Simulation summary

According to DFT (r2SCAN), BaGa2MoS6 (P21) has a D$_{calc}$ of 3.70 g/cm3 and an E$_{compound}$ − E$_{competing}$ phases of 57 meV atom⁻¹.
At the DFT (r2SCAN) level, Al$_{2}$MoO$_{6}$ (aluminum molybdenum oxide) (P$\bar{3}$1m) (no spin) shows a D$_{calc}$ of 4.89 g/cm3 and a cohesive energy of 6.01 eV atom⁻¹.
According to r2SCAN+U, BiFe$_{2}$SbO$_{6}$ (Cmc2$_{1}$) has a D$_{calc}$ of 6.58 g/cm3.
At the DFT (r2SCAN) level, Sr$_{5}$Sn$_{2}$Ge (strontium tin germanide) (I4/mcm) shows a D$_{calc}$ of 4.40 g/cm3, an E$_{compound}$ − E$_{competing}$ phases of 69 meV atom⁻¹, a cohesive energy of 3.10 eV atom⁻¹ and a density of states at the Fermi energy of 0.43 per eV per atom.
At the r2SCAN+rVV10 level, BiSc$_{2}$F$_{3}$ (bismuth scandium fluoride) (P2/m) shows a D$_{calc}$ of 5.09 g/cm3, a cohesive energy of 5.37 eV atom⁻¹ and a density of states at the Fermi energy of 0.048 per eV per atom.
According to DFT (r2SCAN), YCo$_{10}$Al$_{2}$ intermetallic (Immm) has a D$_{calc}$ of 7.44 g/cm3, an E$_{compound}$ − E$_{competing}$ phases of 85 meV atom⁻¹, a cohesive energy of 4.64 eV atom⁻¹ and a density of states at the Fermi energy of 0.76 per eV per atom.
At the DFT (r2SCAN) level, Ba$_{2}$Ag$_{2}$WTe$_{5}$ (barium silver tungsten telluride) (P$\bar{1}$) shows a D$_{calc}$ of 6.48 g/cm3, an E$_{compound}$ − E$_{competing}$ phases of 72 meV atom⁻¹, a cohesive energy of 3.77 eV atom⁻¹ and a density of states at the Fermi energy of 0.09 per eV per atom.
According to r2SCAN+U, SrMnO$_{2}$(SO$_{4}$) (P$\bar{1}$) has a D$_{calc}$ of 3.95 g/cm3 and an E$_{compound}$ − E$_{competing}$ phases of 88 meV atom⁻¹.